DFT results

When Sn on Zn's site next to a vacancy of Zn in wurtzite ZnO [P63mc] (charge +1, spin 1/2, about C1 symmetry, nucleus: Sn with 5 O at 1.92 to 2.28 Å, part of the defect, 4.41 Å from the atom with the most spin) is calculated with PBEsol on HSE06 geometries, the N↑ − N↓ in the atom's Voronoi cell is 0.000 electrons.
When a pair made of the carbon self-interstitial and nitrogen in an interstitial position in 4H-SiC (4H polytype, charge 0, spin 1/2, about C1 symmetry, nucleus: Si with 4 C at 1.85 to 1.90 Å, 2.76 Å from the atom with the most spin) is calculated with HSE06 hybrid DFT (remark: this charge is never the stable one), the N↑ − N↓ in the atom's Voronoi cell is 0.040 electrons, the spin-up minus spin-down s occupation in the atom's PAW sphere is 0.012 electrons, the p-orbital spin population in the atom's PAW sphere is 0.021 electrons and the Nd↑ − Nd↓ in the atom's PAW sphere is 0.004 electrons.
We ran DD-PBE0 on HSE06 geometries on a pair made of substitutional aluminum and chromium in an interstitial position in diamond cubic Si (charge 0, spin 5/2, about C3v symmetry, nucleus: Si with 4 Si at 2.32 to 2.36 Å, 4.83 Å from the atom with the most spin, mean of 3 alike) and found that its N↑ − N↓ in the atom's Voronoi cell is 0.018 electrons.
When an oxygen divacancy in ferroelectric orthorhombic HfO2 (charge -1, spin 1/2, on the O site with 4 Hf at a mean 2.18 Å and the O site with 4 Hf at a mean 2.18 Å, about C1 symmetry, nucleus: Hf with 5 O at 2.04 to 2.26 Å, 3.26 Å from the atom with the most spin) is calculated with DD-PBE0 on HSE06 geometries (remark: this charge is never the stable one; the electron may be partly the host's own), the N↑ − N↓ in the atom's Voronoi cell is 0.106 electrons.
When Cr on Si's site in beta-Si3N4 [P63/m] (charge -1, spin 3/2, about Cs symmetry, nucleus: Si with 4 N at 1.68 to 1.76 Å, 3.0 Å from the atom with the most spin, mean of 2 alike) is calculated with HSE06 hybrid DFT, the N↑ − N↓ in the atom's Voronoi cell is 0.007 electrons, the spin-up minus spin-down s occupation in the atom's PAW sphere is 0.001 electrons, the p-orbital spin population in the atom's PAW sphere is 0.002 electrons and the Nd↑ − Nd↓ in the atom's PAW sphere is 0.002 electrons.
When a pair made of the oxygen self-interstitial and the oxygen self-interstitial in low quartz (SiO2) (charge +1, spin 1/2, about C2 symmetry, nucleus: Si with 4 O at 1.59 to 1.64 Å, 2.82 Å from the atom with the most spin, mean of 2 alike) is calculated with DD-PBE0 on HSE06 geometries, the N↑ − N↓ in the atom's Voronoi cell is 0.002 electrons.
When a pair made of the oxygen self-interstitial and the oxygen self-interstitial in HfZrO4 [No. 7] (polar orthorhombic phase, Hf and Zr in alternate (001) planes, charge +1, spin 1/2, about C1 symmetry, nucleus: Hf with 8 O at 2.05 to 2.36 Å, 2.19 Å from the atom with the most spin) is calculated with PBEsol on HSE06 geometries (remark: this charge is never the stable one), the N↑ − N↓ in the atom's Voronoi cell is -0.006 electrons.
When the germanium self-interstitial in diamond-cubic Ge (at the measured lattice, charge +1, spin 1/2, about Cs symmetry, nucleus: Ge with 4 Ge at 2.44 to 2.45 Å, 5.68 Å from the atom with the most spin, mean of 2 alike) is calculated with r²SCAN on HSE06 geometries (remark: this charge is never the stable one), the N↑ − N↓ in the atom's Voronoi cell is 0.024 electrons.
We ran PBEsol on HSE06 geometries on a substitutional phosphorus impurity at the silicon site in hafnon (HfSiO4) (charge 0, spin 1/2, about C2 symmetry, nucleus: Si with 4 O at 1.62 to 1.63 Å, 5.5 Å from the atom with the most spin, mean of 2 alike) (remark: this charge is never the stable one) and found that its N↑ − N↓ in the atom's Voronoi cell is 0.001 electrons.
When a pair made of a substitutional carbon impurity at the silicon site and hydrogen in an interstitial position in zincblende SiGe (an ordered alloy, charge 0, spin 1/2, about C3v symmetry, nucleus: Ge with 4 Si at 2.39 to 2.40 Å, 3.65 Å from the atom with the most spin, mean of 3 alike) is calculated with r²SCAN on HSE06 geometries, the N↑ − N↓ in the atom's Voronoi cell is 0.030 electrons.
When a substitutional chromium impurity at the gallium site in InGaZnO4 [No. 10] (Ga and Zn ordered in rows, charge +1, spin 1, about Cs symmetry, nucleus: In with 6 O at 2.14 to 2.23 Å, 3.61 Å from the atom with the most spin, mean of 2 alike) is calculated with HSE06 hybrid DFT, the N↑ − N↓ in the atom's Voronoi cell is 0.003 electrons, the spin-up minus spin-down s occupation in the atom's PAW sphere is 0.001 electrons and the p-orbital spin population in the atom's PAW sphere is 0.001 electrons.